Calculations on RhAl2Cu2 in P4/m (under biaxial strain of -1% in the (001) plane) with mBEEF (remark: doubtful: it relaxed to a cell whose proportions differ from the given one's by over 8%) yield a cell volume per atom of 13 Å³/atom.
With r2SCAN+rVV10, we obtain for TaRuFeAl in F-43m a cell volume per atom of 14 Å³/atom.